DFT results

the gas-phase ligand exchange RhCl(PF3)2 + Si2H6 → RhH(PF3)2 + SiH3SiH2Cl / ωB97X-D3(BJ) / Rh-H distance (new bond, first product): 1.63 Å / MBO of the newly formed Rh–H bond in product 1: 0.71 / Rh Hirshfeld charge (first product): 0.07 e / Si-Cl distance (new bond, second product): 2.06 Å / MBO of the newly formed Si–Cl bond in product 2: 1.11 / partial atomic charge (Hirshfeld) of the reaction-center Si in product 2: 0.25 e